CoGaB2O6 in R-3, No. 148, spins ferromagnetic by SOGGA11 -> max. atomic spin moment m_s 3.002 μB